DFT results

hexagonal La₂O₃(0001), initially bare, with 5.8 O per nm² each replaced by 2 F (1.20 nm² slab cell) was studied in r2SCAN+rVV10 (remark: a rebuilt layer, which a real surface needn't reach; from a provisional projection; the slab may be too thin), where its ICOHP(F-La), mean for added F bonded to 3 La equals -2.41 eV and its avg. F-La bond order from ICOBI, added F on 3 La equals 0.28.